{"formula": "hexagonal BaI6Pb2", "sg": "P-62m", "xc": "r2SCAN, of the electrons alone", "linear birefringence": 0.113, "refraction index": 2.579}
{"formula": "CsPb2Nb3O10", "sg": "P4/mmm", "xc": "HSE06, of the electrons alone, at long wavelengths", "linear birefringence": 0.187, "refraction index": 2.174}
{"formula": "tetragonal Be2F6KLi", "sg": "I4", "xc": "r2SCAN, of the electrons alone, at long wavelengths", "linear birefringence": 0.003, "refraction index": 1.307}
{"formula": "LaCuS2", "sg": "P21/c", "xc": "r2SCAN, of the electrons alone, at long wavelengths", "linear birefringence": 0.139, "refraction index": 2.883}
{"formula": "cubic BF4K", "sg": "F-43m", "measured": "BF4K (Pnma): size of the birefringence = 0.001; BF4K (avogadrite, Pnma): refractive index = 1.3 (at 589 nm)", "xc": "r2SCAN, of the electrons alone, at long wavelengths", "linear birefringence": 0.000, "refraction index": 1.315}
{"formula": "orthorhombic K2PdTe2", "sg": "Immm", "xc": "r2SCAN, of the electrons alone", "linear birefringence": 1.360, "refraction index": 2.656}
{"formula": "monoclinic BiBr3", "sg": "C2/m", "xc": "r2SCAN, of the electrons alone", "linear birefringence": 0.248, "refraction index": 2.134}
{"formula": "orthorhombic AlNaSSe", "sg": "Ima2", "xc": "r2SCAN, of the electrons alone, at long wavelengths", "linear birefringence": 0.160, "refraction index": 2.162}